Calculated properties

At the r²SCAN+rVV10 level, chalcopyrite CuFeS2 shows a conduction-band density of states effective mass of 1.80 m_0, a smallest principal value of the conduction-band effective mass tensor of 1.27 m_0, a maximum directional electron effective mass of 1.78 m_0, an energy of the next band above the CBM at the same k-point, relative to the CBM of 0.28 eV, a hole DOS mass of 1.86 m_0 and a minimum eigenvalue of the hole effective-mass tensor of 0.79 m_0. At the r2SCAN level, CaMgGe2N4 (space group #82) shows a conduction-band density of states effective mass of 0.26 m_0, a smallest principal value of the conduction-band effective mass tensor of 0.26 m_0, a maximum directional electron effective mass of 0.27 m_0, an energy of the next band above the CBM at the same k-point, relative to the CBM of 1.63 eV, a hole DOS mass of 2.43 m_0 and a minimum eigenvalue of the hole effective-mass tensor of 0.76 m_0. According to r²SCAN+D4, ScI3 (space group #194) has a conduction-band density of states effective mass of 1.74 m_0, a closest approach in energy of the next band to the lowest conduction band in the vicinity of the CBM of 0.02 eV, a smallest principal value of the conduction-band effective mass tensor of 0.40 m_0, a maximum directional electron effective mass of 5.09 m_0, an energy of the next band above the CBM at the same k-point, relative to the CBM of 0.19 eV and a hole DOS mass of 2.31 m_0. According to r2SCAN, Lu2O2ICl (space group P4mm) has a conduction-band density of states effective mass of 0.50 m_0, a smallest principal value of the conduction-band effective mass tensor of 0.47 m_0, a maximum directional electron effective mass of 0.62 m_0, an energy of the next band above the CBM at the same k-point, relative to the CBM of 0.86 eV, a hole DOS mass of 3.71 m_0 and a minimum eigenvalue of the hole effective-mass tensor of 0.47 m_0. At the r2SCAN level, Tl3VO4 (space group #44) shows a conduction-band density of states effective mass of 3.19 m_0, a smallest principal value of the conduction-band effective mass tensor of 0.64 m_0, a maximum directional electron effective mass of 6.53 m_0, an energy of the next band above the CBM at the same k-point, relative to the CBM of 0.76 eV, a hole DOS mass of 1.70 m_0 and a minimum eigenvalue of the hole effective-mass tensor of 0.61 m_0. At the r²SCAN+rVV10 level, PbCN2 (space group C2/m) shows a conduction-band density of states effective mass of 0.70 m_0, a smallest principal value of the conduction-band effective mass tensor of 0.44 m_0, a maximum directional electron effective mass of 1.17 m_0, an energy of the next band above the CBM at the same k-point, relative to the CBM of 1.59 eV, a hole DOS mass of 1.88 m_0 and a minimum eigenvalue of the hole effective-mass tensor of 0.33 m_0. At the r²SCAN+rVV10 level, MgCuP (space group #62) shows a conduction-band density of states effective mass of 0.56 m_0, a smallest principal value of the conduction-band effective mass tensor of 0.27 m_0, a maximum directional electron effective mass of 0.41 m_0, an energy of the next band above the CBM at the same k-point, relative to the CBM of 1.48 eV, a hole DOS mass of 1.08 m_0 and a minimum eigenvalue of the hole effective-mass tensor of 0.14 m_0. According to r2SCAN, t-ZrO2 has a conduction-band density of states effective mass of 0.99 m_0, a smallest principal value of the conduction-band effective mass tensor of 0.68 m_0, a maximum directional electron effective mass of 2.35 m_0, an energy of the next band above the CBM at the same k-point, relative to the CBM of 0.50 eV, a hole DOS mass of 8.01 m_0 and a minimum eigenvalue of the hole effective-mass tensor of 0.89 m_0. At the r²SCAN+rVV10 level, NaSrSb (space group #62) shows a conduction-band density of states effective mass of 1.33 m_0, a smallest principal value of the conduction-band effective mass tensor of 0.40 m_0, a maximum directional electron effective mass of 1.39 m_0, an energy of the next band above the CBM at the same k-point, relative to the CBM of 0.00 eV, a hole DOS mass of 1.09 m_0 and a minimum eigenvalue of the hole effective-mass tensor of 0.44 m_0. According to r2SCAN, NaZn2GaO4 (space group #121) has a conduction-band density of states effective mass of 0.28 m_0, a smallest principal value of the conduction-band effective mass tensor of 0.27 m_0, a maximum directional electron effective mass of 0.29 m_0, an energy of the next band above the CBM at the same k-point, relative to the CBM of 4.34 eV, a hole DOS mass of 1.52 m_0 and a minimum eigenvalue of the hole effective-mass tensor of 0.97 m_0. According to r²SCAN+rVV10, NaAg3Br4 (space group #221) has a conduction-band density of states effective mass of 0.23 m_0, a smallest principal value of the conduction-band effective mass tensor of 0.23 m_0, a maximum directional electron effective mass of 0.23 m_0, an energy of the next band above the CBM at the same k-point, relative to the CBM of 0.78 eV, a hole DOS mass of 2.56 m_0 and a minimum eigenvalue of the hole effective-mass tensor of 0.77 m_0. At the r²SCAN+rVV10 level, Tl2HgZnS4 (space group #156) shows a conduction-band density of states effective mass of 0.14 m_0, a smallest principal value of the conduction-band effective mass tensor of 0.09 m_0, a maximum directional electron effective mass of 0.18 m_0, an energy of the next band above the CBM at the same k-point, relative to the CBM of 1.66 eV, a hole DOS mass of 2.42 m_0 and a minimum eigenvalue of the hole effective-mass tensor of 0.41 m_0. At the r2SCAN level, Li5BiO5 (space group #12) shows a conduction-band density of states effective mass of 0.59 m_0, a smallest principal value of the conduction-band effective mass tensor of 0.51 m_0, a maximum directional electron effective mass of 0.83 m_0, an energy of the next band above the CBM at the same k-point, relative to the CBM of 3.24 eV, a hole DOS mass of 2.43 m_0 and a minimum eigenvalue of the hole effective-mass tensor of 0.61 m_0. According to r2SCAN, LiBa2Fe2N3 (space group #15) has a conduction-band density of states effective mass of 6.43 m_0, a smallest principal value of the conduction-band effective mass tensor of 1.31 m_0, a maximum directional electron effective mass of 4.72 m_0, an energy of the next band above the CBM at the same k-point, relative to the CBM of 0.15 eV, a hole DOS mass of 2.05 m_0 and a minimum eigenvalue of the hole effective-mass tensor of 0.38 m_0. According to r2SCAN, Tl2BaMo2O8 (space group R-3m) has a conduction-band density of states effective mass of 7.60 m_0, a smallest principal value of the conduction-band effective mass tensor of 2.52 m_0, a maximum directional electron effective mass of 2.56 m_0, an energy of the next band above the CBM at the same k-point, relative to the CBM of 0.20 eV, a hole DOS mass of 2.55 m_0 and a minimum eigenvalue of the hole effective-mass tensor of 1.09 m_0. According to r2SCAN, LuOBr (space group P4/nmm) has a conduction-band density of states effective mass of 0.65 m_0, a smallest principal value of the conduction-band effective mass tensor of 0.41 m_0, a maximum directional electron effective mass of 1.45 m_0, an energy of the next band above the CBM at the same k-point, relative to the CBM of 0.25 eV, a hole DOS mass of 1.92 m_0 and a minimum eigenvalue of the hole effective-mass tensor of 1.19 m_0. According to r2SCAN, YAuS2 (space group P-421m) has a conduction-band density of states effective mass of 0.33 m_0, a smallest principal value of the conduction-band effective mass tensor of 0.34 m_0, a maximum directional electron effective mass of 0.35 m_0, an energy of the next band above the CBM at the same k-point, relative to the CBM of 1.25 eV, a hole DOS mass of 1.01 m_0 and a minimum eigenvalue of the hole effective-mass tensor of 0.62 m_0. At the r²SCAN+rVV10 level, Li2BaCaBi2 (space group #164) shows a conduction-band density of states effective mass of 1.18 m_0, a smallest principal value of the conduction-band effective mass tensor of 0.30 m_0, a maximum directional electron effective mass of 1.02 m_0, an energy of the next band above the CBM at the same k-point, relative to the CBM of 1.44 eV, a hole DOS mass of 0.24 m_0 and a minimum eigenvalue of the hole effective-mass tensor of 0.09 m_0. At the r²SCAN+D4 level, BC6N (space group #17) shows a conduction-band density of states effective mass of 0.89 m_0, a closest approach in energy of the next band to the lowest conduction band in the vicinity of the CBM of 0.00 eV, a smallest principal value of the conduction-band effective mass tensor of 0.40 m_0, a maximum directional electron effective mass of 1.34 m_0, an energy of the next band above the CBM at the same k-point, relative to the CBM of 0.05 eV and a hole DOS mass of 0.62 m_0. At the r2SCAN level, pyrostilpnite (Ag3SbS3) shows a conduction-band density of states effective mass of 0.84 m_0, a smallest principal value of the conduction-band effective mass tensor of 0.46 m_0, a maximum directional electron effective mass of 1.08 m_0, an energy of the next band above the CBM at the same k-point, relative to the CBM of 0.42 eV, a hole DOS mass of 2.80 m_0 and a minimum eigenvalue of the hole effective-mass tensor of 0.97 m_0. At the r²SCAN+rVV10 level, Na2BaSbH (space group #123) shows a conduction-band density of states effective mass of 0.71 m_0, a smallest principal value of the conduction-band effective mass tensor of 0.36 m_0, a maximum directional electron effective mass of 0.44 m_0, an energy of the next band above the CBM at the same k-point, relative to the CBM of 0.00 eV, a hole DOS mass of 0.82 m_0 and a minimum eigenvalue of the hole effective-mass tensor of 0.24 m_0. At the r2SCAN level, RbLiSnO2 (space group #12) shows a conduction-band density of states effective mass of 1.03 m_0, a smallest principal value of the conduction-band effective mass tensor of 0.67 m_0, a maximum directional electron effective mass of 2.60 m_0, an energy of the next band above the CBM at the same k-point, relative to the CBM of 1.71 eV, a hole DOS mass of 3.76 m_0 and a minimum eigenvalue of the hole effective-mass tensor of 2.13 m_0. According to r2SCAN, SrMn2Sb2 (space group #164) has a conduction-band density of states effective mass of 2.13 m_0, a smallest principal value of the conduction-band effective mass tensor of 0.67 m_0, a maximum directional electron effective mass of 1.21 m_0, an energy of the next band above the CBM at the same k-point, relative to the CBM of 0.90 eV, a hole DOS mass of 0.84 m_0 and a minimum eigenvalue of the hole effective-mass tensor of 0.32 m_0. At the r2SCAN level, Ga2NbSbO8 (space group #3) shows a conduction-band density of states effective mass of 0.72 m_0, a smallest principal value of the conduction-band effective mass tensor of 0.43 m_0, a maximum directional electron effective mass of 1.26 m_0, an energy of the next band above the CBM at the same k-point, relative to the CBM of 0.77 eV, a hole DOS mass of 13.58 m_0 and a minimum eigenvalue of the hole effective-mass tensor of 2.61 m_0.